Simulation summary

HfNbS4, ultrathin sheet, biaxially strained in plane by -1%
functional: GGA-PBE
WF: 5.40 eV